{"compound": "HgZnMgO3", "space_group": "P2/m", "method": "r2SCAN+D3(BJ)-ATM", "electron effective mass [m_e]": 0.35}
{"compound": "GaIn2Ir3Hf3Mg3", "space_group": "Imm2", "method": "DFT-LDA", "remark": "doubtful", "electron effective mass [m_e]": 1.05}
{"compound": "Be4SiC3N8", "space_group": "C2", "method": "r²SCAN", "electron effective mass [m_e]": 1.22}
{"compound": "CsTlO2", "space_group": "R3m", "method": "SOGGA", "electron effective mass [m_e]": 0.30}